When the (111) surface of AgCu₂VSe₄ [P4̄2m] is calculated with DFT-r2SCAN (remark: may be polar), the surface energy is 0.54 J/m2.
When Sr₂PtInGaAs₃ [P3m1] is calculated with DFT-r2SCAN, the net moment is 0.00 μB/atom.
We ran Meep, on r2SCAN+U on CrTi₂V₂O₈ [P1] (gap: own, wavelength: 193, period: 100, width: 30, height: 150) and found that its wire-grid extinction ratio at 193 nm is 41.7 dB and its wire-grid transmittance at 193 nm is 28 %.
We ran r2SCAN+rVV10 on Rb8In27Sb19 [R3] (temperature: 300) and found that its lattice thermal conductivity along c at 300 K by the Boltzmann equation in r2SCAN is 0.43 W/(m K).